Calculated properties

## interstitial Cl in the W(110) subsurface, areal chlorine concentration 1.8 nm⁻², lowest-energy configuration with the atom 2.15–4.3 Å below the surface
rev-vdW-DF2 results
remark: metastable, as a structure with a displaced host atom lies over 1 eV lower
z(Cl) − z(top atoms of clean surface): -3.38 Å
nearest-neighbor Cl–W distance: 2.19 Å
Bader net atomic charge Q(Cl): -0.94 e